| Formula | Space group | System | Theory | Remark | Result |
|---|---|---|---|---|---|
| ZnInPS | R3m | v(In) defect, in the growth that favours it most | r2SCAN with HSE06 band edges | further charges may be stable | E_f(q = +1, EF = E_VBM) 1.35 eV; E_f(q = 0, EF = E_VBM) 2.40 eV; E_f(q = -1, EF = E_VBM) 3.06 eV; E_f(q = -2, EF = E_VBM) 4.80 eV; E_f(q = -3, EF = E_VBM) 6.22 eV |
| Sr3Ga2P4 | C2/c | La(Sr) defect, site 4e at 0 0.1 0.25, in the growth that favours it most | r2SCAN with HSE06 band edges | - | E_f(q = +1, EF = E_VBM) -0.33 eV |
| CuMg2GaSe4 | I-42m | Si(Ga) defect, in the growth that favours it most | r2SCAN with HSE06 band edges | further charges may be stable | E_f(q = +1, EF = E_VBM) -0.50 eV; E_f(q = 0, EF = E_VBM) 1.58 eV; E_f(q = -1, EF = E_VBM) 3.64 eV |
| NaCaSiO3(OH) | P2_1 | O(i) defect, in the growth that favours it most | r2SCAN with HSE06 band edges | further charges may be stable | E_f(q = +1, EF = E_VBM) 1.30 eV; E_f(q = 0, EF = E_VBM) 2.52 eV; E_f(q = -1, EF = E_VBM) 5.80 eV; E_f(q = -2, EF = E_VBM) 8.49 eV |